compound; space group; system; method; remark; result; experiment
InGaNSb; P3m1; at 6 GPa; PBEsol; -; mean density of states in a window of roughly ±0.2 eV centred on EF 0.287 states/eV per atom; -
NaCl-type NpS; -; (001)-plane biaxial strain: +2.4%; HSE06; doubtful: the cells may be in different spin or electronic states, so their differences needn't come from the stated change; "mean density of states in a window of roughly ±0.2 eV centred on EF 0.442 states/eV per atom; spin polarization P close to the Fermi level 16.83 %; maximum local spin moment 3.728 μ_B; E_strained − E_unstrained -196.4 meV/atom; mean in-plane stress σ∥ (positive = tensile) 0.640 GPa"; unstrained NpS (NaCl type, Fm-3m): ordered moment 0.9 μB (for Np)
LuZnSn; P63/mmc; -; PBEsol+U; -; mean density of states in a window of roughly ±0.2 eV centred on EF 0.416 states/eV per atom; -
D0a MoNi3; -; (010)-plane biaxial strain: +1.2%; r2SCAN; -; "mean density of states in a window of roughly ±0.2 eV centred on EF 0.703 states/eV per atom; E_strained − E_unstrained 4.701 meV/atom; mean in-plane stress σ∥ (positive = tensile) 5.434 GPa"; -
hexagonal ZnPbSi4N2; #187; in the unit cell of ZnPbGe4N2; r2SCAN+rVV10; -; mean density of states in a window of roughly ±0.2 eV centred on EF 0.283 states/eV per atom; -
tetragonal NiIr7; #139; -; SG4; -; "mean density of states in a window of roughly ±0.2 eV centred on EF 1.157 states/eV per atom; Voigt–Reuss–Hill shear modulus 207.6 GPa; Hill Young's modulus EH 525.0 GPa; elastic stiffness constant C11 587.1 GPa; elastic stiffness constant C12 270.9 GPa; elastic stiffness constant C13 261.2 GPa"; -
orthorhombic TiVGe2Si2; #22; -; r2SCAN; -; "mean density of states in a window of roughly ±0.2 eV centred on EF 0.348 states/eV per atom; Voigt–Reuss–Hill shear modulus 116.4 GPa; Hill Young's modulus EH 276.7 GPa; Poisson's ratio (Voigt–Reuss–Hill average) 0.188; polycrystalline P-wave velocity 7.184 km s⁻¹; transverse elastic wave velocity in the polycrystal 4.452 km s⁻¹"; -
cubic Fr2AgCl6; #225; at a pressure of 6 GPa; r2SCAN; -; mean density of states in a window of roughly ±0.2 eV centred on EF 0.313 states/eV per atom; -